DFT results

r2SCAN+rVV10 gives monoclinic Sr4SbAsI2 (P2/m) an energy spacing of the two uppermost valence bands of 0.09 eV. r2SCAN+rVV10 predicts that monoclinic CdB12H12 (Cc) has an energy spacing of the two uppermost valence bands of 0.09 eV. r2SCAN+rVV10 predicts that C15H18N4O3 (P21) has an energy spacing of the two uppermost valence bands of 0.00 eV. DFT-r2SCAN gives tetragonal Nb2RuPtSn2 (I-42d) an energy spacing of the two uppermost valence bands of 0.00 eV. DFT-r2SCAN predicts that triclinic vanadium dioxyfluoride (VO2F) (P1) has an energy spacing of the two uppermost valence bands of 0.13 eV. DFT-r2SCAN predicts that monoclinic Na3Mg2SbS6 (C2/m) has an energy spacing of the two uppermost valence bands of 0.00 eV. DFT-r2SCAN predicts that orthorhombic LiTa2SbO8 (Cmmm) has an energy spacing of the two uppermost valence bands of 0.44 eV. DFT-r2SCAN gives orthorhombic Li4NI (Pbcm) an energy spacing of the two uppermost valence bands of 0.01 eV. r2SCAN+rVV10 predicts that monoclinic C10H10N12O2Zn (P2_1/c) has an energy spacing of the two uppermost valence bands of 0.00 eV. r2SCAN+rVV10 predicts that orthorhombic Bi(SH)S (Pnma) has an energy spacing of the two uppermost valence bands of 0.16 eV. DFT-r2SCAN predicts that tetragonal AgCuIn10S16 (P-4m2) has an energy spacing of the two uppermost valence bands of 0.01 eV. r2SCAN+rVV10 gives monoclinic RbAuSiS3 (C2/m) an energy spacing of the two uppermost valence bands of 0.19 eV. r2SCAN+rVV10 gives CsLi2ScI6 (R-3) an energy spacing of the two uppermost valence bands of 0.00 eV. DFT-r2SCAN predicts that Zn4BeS5 (I-4m2) has an energy spacing of the two uppermost valence bands of 0.00 eV. DFT-r2SCAN gives rhombohedral Cs2KAl3F12 (R-3m) an energy spacing of the two uppermost valence bands of 0.00 eV. r2SCAN+rVV10 predicts that CsKAs2P (Fmmm) has an energy spacing of the two uppermost valence bands of 0.62 eV. r2SCAN+rVV10 gives triclinic C18H17ClO2S (P-1) an energy spacing of the two uppermost valence bands of 0.24 eV. r2SCAN+rVV10 gives monoclinic KLiYCl5 (C2/c) an energy spacing of the two uppermost valence bands of 0.00 eV. DFT-r2SCAN gives Fr3Mg2F7 (I4/mmm) an energy spacing of the two uppermost valence bands of 0.00 eV. r2SCAN+rVV10 predicts that La5As4N (I4) has an energy spacing of the two uppermost valence bands of 0.00 eV. DFT-r2SCAN predicts that K-phase YSiO2N (C2/c) has an energy spacing of the two uppermost valence bands of 0.00 eV. DFT-r2SCAN predicts that orthorhombic Cs4Zn3F10 (Cmce) has an energy spacing of the two uppermost valence bands of 0.00 eV. r2SCAN+rVV10 predicts that C10H24GaN3 (P-1) has an energy spacing of the two uppermost valence bands of 0.03 eV. r2SCAN+rVV10 predicts that triclinic C26H26F6N8O6Si (P-1) has an energy spacing of the two uppermost valence bands of 0.28 eV.